Simulation summary

compound & system & method & remark & result \\
\hline
a free-standing (100) film of 6 cation layers cut from monoclinic (P21/c) HfO2 & in-plane lattice relaxed, with areas as cut, bare & PBEsol on r²SCAN+rVV10 geometries & not checked against measurements & surface energy (mean of both faces) 1.81 J/m2; energy relative to the bulk monoclinic (P21/c) phase 513.2 meV per cation; magnitude of the difference between its faces' vacuum levels 0.00 eV \\
free-standing ZrO2 slab (parent phase: monoclinic P21/c, orientation: (111), cation layers: 5) & with 1 adsorbed NH3 per face in a 49 Å² surface unit cell & r²SCAN on r²SCAN+rVV10 geometries & not checked against measurements & surface energy (mean of both faces, relative to the crystal and free NH3 at 0 K) 0.89 J/m2; energy relative to the bulk monoclinic (P21/c) phase and free NH3 at 0 K 275.2 meV per cation; energy change from the bare film (per NH3 taken up, negative if favorable) -1.382 eV \\
slab model of the orthorhombic Pca21 Hf0.5Zr0.5O2 (011) surface (free-standing, 8 cation layers) & 1 × (H⁺ attached to the negative side, Cl⁻ to the positive side) per 37 Å² cell, Hf and Zr occupying alternate planes, polar along c & LDA on r²SCAN+rVV10 geometries & not checked against measurements & surface energy (mean of both faces, relative to the crystal and free HCl at 0 K) 1.18 J/m2; energy relative to the bulk monoclinic (P21/c) phase and free HCl at 0 K 387.7 meV per cation; energy of the crystal that it was cut from relative to the bulk monoclinic (P21/c) phase 43.3 meV per cation \\